DFT results

- alpha-cristobalite SiO2 (101) surface carrying 4.9 × 10¹⁴ single silanols/cm², band of the S-H stretch of SH bonded to Mo (one mode per cell) at the reacting site after the step O-MoCl4* + H2S → O-MoCl3(SH)* + HCl (earlier: MoCl5 binds at O-H and loses Cl as HCl), in-plane cell area of 1.6 nm²: PBEsol (remark: not checked against measurements; the product may have lower forms) infrared band strength per cell for out-of-plane polarisation 0.0 km/mol